[DFT-PBEsol] YLuO3 (0001) surface (R-3), 9.9 Å slab: calculated smallest direct gap = 2.533 eV